DFT results

| Crystal | Symmetry | System | Method | Remark | Defect formation energy [eV] |
|---|---|---|---|---|---|
| La$_{2}$Rh$_{3}$AuGa$_{4}$ | P$\bar{4}$m2, #115 | neutral O$_\text{i}$, 30-atom host supercell, chemical potentials taken from the elemental phases | DFT-HSE06 | doubtful: it includes the strain energy of another functional's geometry | -2.81 |
| filled skutterudite TbRu4P12 | - | neutral P monovacancy (VP), 34-atom cell, chemical potentials of the pure elements | DFT-PBEsol | - | 3.50 |
| Ca$_{3}$Sn | P6$_{3}$/m, #176 | neutral V$_\text{Sn}$, supercell size: 24 atoms, chemical potential limit: Ca-rich | PET-MAD-S 1.6 (machine-learned potential) | - | 0.86 |
| Y$_{3}$NbRu$_{4}$ | P4/mmm, #123 | neutral V$_\text{Y}$ (14-fold site), 32-atom host supercell, chemical potentials taken from the elemental phases | BEEF-vdW | doubtful: it includes the strain energy of another functional's geometry | 4.05 |
| Mo2Ru3Si3Ge2 | P2/m | neutral Si vacancy (next to 2 Ge, 4 Mo, 4 Ru and 4 Si), 30-atom cell, from the pure elements | DFT-HSE06 | doubtful: it includes the strain energy of another functional's geometry | 1.94 |
| AlB$_{3}$P$_{2}$As$_{2}$ | P3m1, #156 | neutral V$_\text{As}$ (3-fold site), 32-atom host supercell, chemical potentials taken from the elemental phases | DFT-PBEsol | - | 2.08 |
| Ba$_{4}$Ga$_{2}$O | P2$_{1}$/m, #11 | neutral V$_\text{Ga}$ (6-fold site), 28-atom host supercell, chemical potentials taken from the elemental phases | DFT-PBEsol | - | 1.00 |
| Sc$_{3}$C | R$\bar{3}$m, #166 | neutral V$_\text{C}$, supercell size: 36 atoms, chemical potential limit: Sc-rich | DFT (LDA) | doubtful: it includes the strain energy of another functional's geometry | 0.39 |
| AuAl$_{7}$ | Fm$\bar{3}$m, #225 | neutral C$_\text{i}$, supercell size: 64 atoms, chemical potential limit: Au-rich | DFT-HSE06 | doubtful: it includes the strain energy of another functional's geometry | 1.20 |
| Al$_{2}$Ge$_{2}$O$_{7}$ | P2$_{1}$/m, #11 | neutral V$_\text{O}$ (site 5 of 5), 44-atom host supercell, chemical potentials taken from the elemental phases | MACE-MPA-0 (machine-learned potential) | - | 3.77 |
| ordered Hf$_{0.5}$Zr$_{0.5}$Sb$_{0.5}$As$_{0.5}$ | P6$_{3}$mc, #186 | neutral Sb$_\text{As}$, 32-atom host supercell, chemical potentials taken from the elemental phases | DFT-r2SCAN | - | 1.61 |
| GeP | - | neutral P$_\text{Ge}$ in a sheet, supercell size: 48 atoms, chemical potential limit: P-rich | MACE-MPA-0 (machine-learned potential) | - | 0.37 |